Computed values

Compound & Symmetry & System & Functional & Remark & Result \\
\hline
rhombohedral yttrium oxyfluoride & R-3m, no. 166 & point defect P$_\text{O}$ & HSE06 & - & closest phosphorus–oxygen distance, charge state +5 1.57 Å; distance of the P atom from the lattice site, charge +5 0.79 Å; closest phosphorus–oxygen distance, charge state +3 1.66 Å; distance of the P atom from the lattice site, charge +3 0.70 Å; closest phosphorus–oxygen distance, charge state +1 1.79 Å; distance of the P atom from the lattice site, charge +1 0.50 Å \\
the second transition state in the aqueous cleavage of the Si-Si bond of SiH(SiH3)2-SiH3 (a cluster model of silicon) by HF2⁻ with NH4⁺ & - & 3 further explicit waters, etchant at 1 mol/L, its parts already together, associative path; at this point: Si-Si breaks and 2 H transfers & ωB97M-V/SMD//B3LYP-D4 & - & WBI(Si–Si_leaving) 0.09; IAO net charge q(Si) of the central atom 0.69 e; charge of the departing Si atom in the intrinsic atomic orbital basis -0.10 e \\
gas-phase dissociative electron attachment e⁻ + Zr(OtBu) → Zr⁻ + OtBu & - & - & CCSD(T)//ωB97X-D3(BJ) & not checked against measurements; an atom's spin-orbit lowering may be too small & reaction threshold energy from thermochemistry at 0 K 4.81 eV \\
cubic Sr$_2$Rh & Fm-3m, no. 225 & r2SCAN structure & r²SCAN + SOC + Boltzmann transport with a constant mean free path & not checked against measurements; the lattice has imaginary phonons at 295 K in one or more functionals & three-axis average of the transverse orbital MR at a field-mean free path product of 100 T nm 0.37 %; three-axis average of the transverse orbital MR at a field-mean free path product of 1000 T nm 23 %; three-axis-averaged longitudinal orbital magnetoresistance at Bλ = 100 T·nm 0.63 %; three-axis-averaged longitudinal orbital magnetoresistance at Bλ = 1000 T·nm 28 % \\
hydroxylated α-Al2O3(0001), with 5.1 terminal OH and 5.1 bridging OH per nm² & - & reaction O-H* + HfCl4 → O-HfCl3* + HCl (first ligand exchange), 1.37 nm² cell & r²SCAN+rVV10 & - & saddle-point distance R(H···Cl) of the bond formed in the reaction 1.41 Å; saddle-point distance R(Hf···O) of the bond formed in the reaction 2.34 Å; saddle-point distance R(O···H) of the bond broken in the reaction 1.46 Å; saddle-point distance R(Hf···Cl) of the bond broken in the reaction 3.45 Å; saddle-point imaginary-mode frequency (lower bound) 270 cm-1 \\
vacuum-separated Hf$_{0.5}$Zr$_{0.5}$O$_2$ (101) slab containing 8 cation planes and constructed from the non-centrosymmetric orthorhombic structure (space group Pca2_1) & - & polar axis c, Hf and Zr in alternate planes, with 1 × (NH2⁻ added on the positive face and H⁺ added on the negative face) per 37 Å² cell & PBEsol on r²SCAN+rVV10 geometries & not checked against measurements & surface formation energy (mean of both faces, relative to the crystal and free NH3 at 0 K) 1.32 J/m²; formation energy relative to monoclinic P21/c bulk and gas-phase NH$_3$ at 0 K 435.3 meV per cation; E(parent bulk) − E(monoclinic P21/c bulk) 55.2 meV per cation; E$_{ads}$ per charge pair put on the faces of the bare film by taking up NH$_3$ (negative if favourable) -2.333 eV \\
In-Ga-Zn oxide (amorphous, 4:1:1 metal atomic ratio) & - & In atom (neighbours O at 2.09, 2.10, 2.16, 2.17 and 2.18 Å; nearest metal Zn at 2.94 Å; 3.63 Å from the defect) at interstitial H (charge 0; as H on metal; nearest metals Zn at 1.7 Å, In at 2.5 Å, In at 2.7 Å, Zn at 2.9 Å and In at 3.1 Å) & LAK on r²SCAN geometries & a learned potential made the glass; the structure isn't a minimum in HSE06; the isotropic part lacks core polarization; this form is never the stable one in HSE06 & isotropic hyperfine interaction with the indium-115 nucleus -41.9 MHz; ¹¹⁵In A-tensor principal value (smallest by absolute value) -40.6 MHz; principal ¹¹⁵In hyperfine coupling constant of intermediate magnitude -41.6 MHz; ¹¹⁵In HFCC (largest-magnitude principal component) -43.4 MHz \\
α-cristobalite SiO$_2$(101) surface with 4.9 Si-CH$_3$ groups per nm² & - & surface Si atom (bonded to 3 O, and to O of the adsorbate; 2.3 Å below the adsorbate-free surface's top heavy atom) beside reacted N2O (turned into CH3N2O (with CH3 from the slab, on Si)), coverage 0.61 per nm² & HSE06 ΔSCF on r²SCAN+rVV10 geometries & its lab check passed, but had no case like this; other products may be lower & Si 2p3/2 BE (vs. E$_{vac}$ of the adsorbate-free surface, one-point calibration to experiment) 107.56 eV; silicon 2p3/2 core-electron binding energy shift (ΔCEBE) from the same level in the substrate 0.10 eV \\
wurtzite AlN containing 8.33 at.% boron relative to total cations & - & (0001) film at +3% biaxial strain, one quasi-random Al44B4N48 cell, uniform polarization reversal through the layered hexagonal structure & r²SCAN & not checked against measurements & switching barrier E$_b$ 238.6 meV per formula unit; energy offset of the reversed-polarization state from the starting state, without dopant migration 0.0 meV per formula unit \\
the gas-phase dissociation WH2F3 → WHF3 + H & - & - & r²SCAN-D4//ωB97X-D3(BJ) & not checked against measurements & D_0 2.26 eV \\
a-Si$_3$N$_4$ with an areal density of 4.3 per nm² for NH$_2$ and 4.3 per nm² for NH & - & reaction N-H* + HfCp2Me2 → N-Hf(C5H5)2Me* + CH4 (HfCp2Me2 = bis(cyclopentadienyl)dimethylhafnium) at a full inhibitor layer of acetic acid (bound by AcOH + NH2* → C2H3O2* + NH3; 4.3 per nm²), less one molecule per cell,, 1.16 nm² cell, gas at 10 Pa & transition-state theory on rev-vdW-DF2//r²SCAN+rVV10 & not checked against measurements; its edge-sharing tetrahedra may be unusually reactive; one patch of a glass that a learned potential made; the slab has a lower form; with estimated vibrations & log10 of the site-normalised net rate (s⁻¹) at 150 °C, parallel reactions not considered -14.0; log10 of the site-normalised net rate (s⁻¹) at 250 °C, parallel reactions not considered -12.0; log10 of the site-normalised net rate (s⁻¹) at 350 °C, parallel reactions not considered -10.6 \\
gallium nitride & - & point defect H$_\text{i}$, charge -1, no free-carrier scattering, 1e20 defects/cm³ & r²SCAN + T-matrix and Boltzmann transport & this method missed its lab check on dopants that give free carriers; the defect's scattering is probably a little low & in-plane (⊥ c) lattice thermal conductivity at 300 K 156 W/m·K; lattice thermal conductivity along the c axis at 300 K 163 W/m·K \\
gas-phase dissociative electron attachment e⁻ + SiH2Me2 → SiH2Me⁻ + CH3 & - & - & r²SCAN-D4//ωB97X-D3(BJ) & not checked against measurements & reaction threshold energy from thermochemistry at 0 K 2.55 eV \\
aqueous hydrolysis of the silicon model compound SiH$_2$(OH)-Si(OH)$_3$ at the Si-Si bond & - & 3 further explicit waters, in pure water, associative path & ωB97M-V/C-PCM//B3LYP-D4 & this method missed its lab check & ΔG(separated reactants → product complex) at 25 °C -117.9 kJ mol⁻¹ \\
polar orthorhombic ZrO$_2$ (space group Pca2_1) with 3.12% of the cations replaced by Ta and 1.56% of the anions replaced by N & - & stress-free, one quasi-random Zr31TaO63N cell, single domain, axis 1 the long one and 3 along the polarization as counted from fluorite & PBEsol & not checked against measurements & elastic stiffness constant C$_{44}$ 82 GPa; elastic stiffness constant C$_{55}$ 85 GPa; elastic stiffness constant C$_{66}$ 121 GPa \\
aqueous oxidation of the Si-Si bond of SiF-Si at a corner of a ten-atom cage cut from silicon and capped with H, as on a (111) face (a cluster model of silicon) by peracetic acid & - & 3 further explicit waters, etchant at 1 mol/L, multistep oxidation & LC-ωPBE-D3(BJ)/SMD//B3LYP-D4 & this method missed its lab check & overall free-energy barrier ΔG‡ (25 °C, largest climb from the reactants or any earlier minimum) 104.0 kJ mol⁻¹; log10(k$_{Eyring}$/s⁻¹) per bond at 25 °C with 1 mol/L etchant -5.4 \\